Simulation summary

formula	space group	theory	remark	energy of mixing from BaInO3 and SrInO3 in the Pm-3m structure [meV/atom]
cubic BaIn₂O₆Sr	Fm-3m, no. 225	SOGGA	doubtful: the cell and its end members may not have kept one structure	2.373